Calculated properties

| crystal | case | functional | result |
|---|---|---|---|
| CH2CHCH2 at Ni-terminated Ni2Si(100) (δ phase, b < a < c axis convention) precovered by 13.4 Si per nm² | slab cell with a surface area of 1.05 nm² | rev-vdW-DF2 | shortest bond from adsorbate C to surface Si 1.92 Å; longest C-H bond length within the adsorbate 1.11 Å; C-C bond length within the adsorbate 1.54 Å |
| CH3CH2C* on Si-terminated Mo5Si3(110) | - | rev-vdW-DF2 | shortest bond from adsorbate C to surface Si 1.99 Å; shortest bond from adsorbate C to surface Mo 2.09 Å; longest C-C bond length within the adsorbate 1.53 Å; longest C-H bond length within the adsorbate 1.11 Å |